BaMgAg<sub>2</sub>In<sub>2</sub> in P-3m1 by DFT (r2SCAN) => formation energy from the elements -0.3 eV per atom
Ti3MoNi2 in P4/mmm by hybrid DFT (HSE06) (remark: doubtful: it includes the strain energy of another functional's geometry) => formation energy from the elements -0.2 eV per atom
VTeSe<sub>4</sub> in C2/m, nanosheet, 1 layer by rVV10 => formation energy from the elements -0.2 eV per atom
Pt8Ge in I4/mmm by r2SCAN+SOC (remark: doubtful: it includes the strain energy of another functional's geometry) => formation energy from the elements -0.1 eV per atom
Zr6CO2 in P-31m by DFT (LDA) (remark: doubtful: it includes the strain energy of another functional's geometry) => formation energy from the elements -1.6 eV per atom
K<sub>3</sub>RbAl<sub>4</sub>As<sub>4</sub>O<sub>2</sub> in P1 by hybrid DFT (HSE06) => formation energy from the elements -1.3 eV per atom
Ca<sub>3</sub>Mg<sub>2</sub>Ga in Cmmm by hybrid DFT (HSE06) (remark: doubtful: it includes the strain energy of another functional's geometry) => formation energy from the elements -0.2 eV per atom
ordered GaTe<sub>0.375</sub>Se<sub>0.625</sub> in P3m1 by DFT (LDA) (remark: doubtful: it includes the strain energy of another functional's geometry) => formation energy from the elements -0.4 eV per atom